Calculated properties

r²SCAN gives an O atom (bonded to 2 In and 2 Zn; 2.86 Å from the defect) at interstitial H (charge -1; as H on metal; nearest metals In at 1.8 Å, Zn at 2.5 Å, Zn at 2.6 Å, Zn at 2.7 Å and Zn at 3.2 Å) in amorphous oxide of In and Zn in the atomic ratio 1:3 (remark: not checked against measurements; a learned potential made the glass; usually not the lowest form at this charge; without the cell's charged background, about 0.2 eV higher per unit of positive charge; with the core hole its sign may differ) an O 1s binding energy shift in the initial-state approximation, relative to the O mean in the pristine film of -0.04 eV and an initial-state O 1s core-level binding energy shift relative to the same atom in the defect-free structure of -0.05 eV.
r²SCAN predicts that an O atom (bonded to 2 In, 1 Ga and 1 Zn; 2.68 Å from the defect) at an O vacancy holding two H (charge 0; as one H on metal and a hydroxyl; the missing O was bonded to 3 In; nearest metals In at 2.0 Å, In at 2.2 Å, In at 2.3 Å, Zn at 3.0 Å and In at 3.2 Å) in InGaZnO4 in the amorphous state (remark: not checked against measurements; a learned potential made the glass; includes a lasting rearrangement of the glass; with the core hole its sign may differ) has an O 1s binding energy shift in the initial-state approximation, relative to the O mean in the pristine film of 0.59 eV and an initial-state O 1s core-level binding energy shift relative to the same atom in the defect-free structure of 0.25 eV.